{"compound": "CuAlTiS4", "space_group": "#74", "system": "neutral native titanium interstitial (Ti_i), 28-atom cell", "method": "mTASK", "electronic DOS in a window of about ±0.4 eV centered on the Fermi energy [states/eV per atom]": 0.350}